DFT results

Formula; Space group; System; Method; Result
Nb2Ti2Se5Te3; Pm; -; r2SCAN+D3(BJ); average DOS within approximately ±0.4 eV of the Fermi level 0.503 states/eV per atom
WS3; P6/mmm; -; r²SCAN; average DOS within approximately ±0.4 eV of the Fermi level 0.477 states/eV per atom
TaNbAl6; C2/m; uniaxially strained by +0.8% along [001]; GGA-PBEsol; "average DOS within approximately ±0.4 eV of the Fermi level 0.169 states/eV per atom; energy difference ΔE with respect to the unstrained lattice 0.768 meV per atom; uniaxial stress σ (positive in tension) 2.054 GPa"
ZrTaNb4N6; C2/m; +2% (100) biaxial strain, out-of-plane dimension fixed; GGA-PBEsol; "average DOS within approximately ±0.4 eV of the Fermi level 0.335 states/eV per atom; energy difference ΔE with respect to the unstrained lattice 17.87 meV per atom; mean biaxial stress (tension positive) 13.11 GPa"